{"compound": "In3CuPd2La3", "space_group": "No. 189", "method": "PET-OMAD-S (machine-learned potential)", "Voigt–Reuss–Hill shear modulus [GPa]": 32.12, "aggregate Young's modulus Y (VRH) [GPa]": 84.82, "elastic stiffness c11 [GPa]": 112.1, "elastic stiffness c12 [GPa]": 56.52, "elastic stiffness c13 [GPa]": 66.97, "elastic stiffness c33 [GPa]": 103.4}
{"compound": "zircon-type CrTmO4", "method": "r2SCAN meta-GGA", "computed band gap [eV]": 0.0}
{"compound": "PtLuAs", "space_group": "No. 194", "system": "Au_{Pt}, 1 out of 12", "method": "r2SCAN+rVV10", "N(E) within ~0.4 eV of E_F [states/eV per atom]": 0.225}
{"compound": "Ti2WB2", "system": "(100) film, about 9 Å thick (on the ordered crystal's own axes)", "method": "optB86b-vdW", "computed band gap [eV]": 0.0}